First-principles data

crystal & space group & case & method & remark & result \\
\hline
Li2AlF6 & P-3m1 & - & HSE & without LO-TO splitting & top zone-centre optical mode 626 cm-1 \\
ordered Bi$_{2}$PSe$_{1.5}$S$_{0.5}$ & #8 & - & r²SCAN & - & avg. NN distance (P) 2.189 Å \\
CaAg4P2 & Cmmm & - & vdW-DF-C09 & without LO-TO splitting & top zone-centre optical mode 405 cm-1 \\
YCoAl$_{5}$ & #123 & +3% axial strain along [100] at fixed cross-section & DFT-LDA & - & DOS within ~0.2 eV of E$_{F}$ 0.283 states/eV per atom \\